AlN, Y(Al)–Ca(Al) complex, charge +1, spin 1, about Cs symmetry, nucleus: Ca with 5 N at 2.19 to 2.69 Å, part of the defect, 2.21 Å from the atom with the most spin | r2SCAN on HSE06 geometries (remark: the isotropic part lacks core polarization) | isotropic ⁴³Ca hyperfine coupling a -14.7 MHz | anisotropic ⁴³Ca hyperfine constant b (A∥ = a + 2b) -3.74 MHz